Simulation summary

ClF3 adsorbed on fluorinated monoclinic HfO2(001), with 7.6 bridging F per nm², coverage 0.95 per nm², intact by r2SCAN+rVV10 (remark: not checked against measurements; one of several forms of this termination; the surface is metastable, as it has a lower form; at best metastable, as a reacted form is lower in r2SCAN+rVV10) => adsorption energy (negative if bound) -0.89 eV
HF on 1 ML OH-capped Si(111) (one OH atop each top Si), molecularly adsorbed at 0.87 per nm² by rev-vdW-DF2//r2SCAN+rVV10 (remark: not checked against measurements; an idealized termination) => adsorption energy (negative if bound) -0.76 eV
Cr(CO)6 on bare alpha-Al2O3(0001), molecularly adsorbed at 0.73 per nm² by HSE06-D3//r2SCAN+rVV10 (remark: not checked against measurements) => adsorption energy (negative if bound) -1.34 eV
Hf(NEt2)4 adsorbed on α-cristobalite SiO2(101) with 2.4 OSiMe3 and 2.4 OH per nm², coverage 0.61 per nm², intact by RPBE-D3//r2SCAN+rVV10 (remark: not checked against measurements; one of several forms of this termination) => adsorption energy (negative if bound) -0.85 eV